Calculated properties

According to r²SCAN+rVV10, platinum adatom on free-standing single-layer 1T-SnS₂ (remark: not checked against measurements) has a binding energy of the free neutral atom to the sheet (positive if bound) of 5.01 eV.
According to rev-vdW-DF2, silicon adatom on a free-standing trigonal-prismatic (2H) WS₂ monolayer (remark: not checked against measurements) has a binding energy of the free neutral atom to the sheet (positive if bound) of 1.33 eV.
According to HSE06, an adatom of Bi on free-standing monolayer 1T-ZrS2 (remark: not checked against measurements) has a binding energy of the free neutral atom to the sheet (positive if bound) of 0.43 eV.
According to HSE06, hafnium adatom on a free-standing trigonal-prismatic (2H) WSe₂ monolayer (remark: the same atoms are lower as another defect; not checked against measurements) has a binding energy of the free neutral atom to the sheet (positive if bound) of 1.15 eV.
According to rev-vdW-DF2, an adatom of S on free-standing puckered monolayer SnS (remark: not checked against measurements) has a binding energy of the free neutral atom to the sheet (positive if bound) of 2.65 eV.
At the HSE06 level, isolated Au adatom on an unsupported hBN monolayer (remark: not checked against measurements) shows a binding energy of the free neutral atom to the sheet (positive if bound) of 0.05 eV.
According to rev-vdW-DF2, antimony adatom on a free-standing trigonal-prismatic (2H) MoS₂ monolayer (remark: not checked against measurements) has a binding energy of the free neutral atom to the sheet (positive if bound) of 0.50 eV.
According to r²SCAN+rVV10, substrate-free 1L 1T-HfS₂ containing an intralayer Ti interstitial (remark: depends on the cell's size; a carrier spreads over the cell; the same atoms are lower as another defect; not checked against measurements) has a binding energy of the free neutral atom to the sheet (positive if bound) of 3.13 eV.
At the HSE06 level, the Ti adatom on freestanding monolayer buckled arsenene (remark: depends on the cell's size; not checked against measurements) shows a binding energy of the free neutral atom to the sheet (positive if bound) of 3.12 eV.
At the rev-vdW-DF2 level, hafnium adatom on free-standing single-layer 1T-HfSe₂ (remark: depends on the cell's size; not checked against measurements) shows a binding energy of the free neutral atom to the sheet (positive if bound) of 4.89 eV.
According to r²SCAN+rVV10, N_i (intralayer) in free-standing monolayer 2H-MoSe₂ (remark: the same atoms are lower as another defect; not checked against measurements) has a binding energy of the free neutral atom to the sheet (positive if bound) of 1.91 eV.
According to rev-vdW-DF2, a single-atom F adsorbate on the S face of unsupported Janus 2H MoSSe monolayer (remark: not checked against measurements) has a binding energy of the free neutral atom to the sheet (positive if bound) of 1.80 eV.
According to HSE06, an extra S atom at an interstitial site inside free-standing Janus monolayer WSSe in the 2H phase (remark: the same atoms are lower as another defect; not checked against measurements) has a binding energy of the free neutral atom to the sheet (positive if bound) of -2.69 eV.
According to HSE06, potassium adatom on a free-standing trigonal-prismatic (2H) MoTe₂ monolayer (remark: depends on the cell's size; not checked against measurements) has a binding energy of the free neutral atom to the sheet (positive if bound) of 1.40 eV.
At the rev-vdW-DF2 level, an adatom of Sn on free-standing monolayer 1T-SnSe2 (remark: depends on the cell's size; a carrier spreads over the cell; not checked against measurements) shows a binding energy of the free neutral atom to the sheet (positive if bound) of 3.59 eV.
At the HSE06 level, an adatom of Ti on free-standing monolayer antimonene (buckled honeycomb) (remark: not checked against measurements) shows a binding energy of the free neutral atom to the sheet (positive if bound) of 2.82 eV.
According to HSE06, Pt adatom on free-standing monolayer phosphorene (remark: not checked against measurements) has a binding energy of the free neutral atom to the sheet (positive if bound) of 4.32 eV.
At the rev-vdW-DF2 level, interstitial Ti inside the layer in free-standing monolayer 1T-PtSe2 (remark: not checked against measurements) shows a binding energy of the free neutral atom to the sheet (positive if bound) of 6.13 eV.
According to HSE06, an adatom of Al on free-standing monolayer 1T-ZrSe2 (remark: depends on the cell's size; not checked against measurements) has a binding energy of the free neutral atom to the sheet (positive if bound) of 2.34 eV.
At the r²SCAN+rVV10 level, Sb_ads on free-standing monolayer penta-PdSe₂ (remark: not checked against measurements) shows a binding energy of the free neutral atom to the sheet (positive if bound) of 1.90 eV.
According to r²SCAN+rVV10, oxygen adatom on free-standing single-layer 1T-PtS₂ (remark: not checked against measurements) has a binding energy of the free neutral atom to the sheet (positive if bound) of 3.81 eV.
At the rev-vdW-DF2 level, substrate-free 1L-GaS with one adsorbed K atom (remark: a carrier spreads over the cell; not checked against measurements) shows a binding energy of the free neutral atom to the sheet (positive if bound) of 1.35 eV.
At the HSE06 level, oxygen adatom on a free-standing trigonal-prismatic (2H) WTe₂ monolayer (remark: the same atoms are lower as another defect; not checked against measurements) shows a binding energy of the free neutral atom to the sheet (positive if bound) of 2.40 eV.
At the rev-vdW-DF2 level, an adatom of O on free-standing monolayer ZrNCl (β) (remark: the same atoms are lower as another defect; not checked against measurements) shows a binding energy of the free neutral atom to the sheet (positive if bound) of 1.88 eV.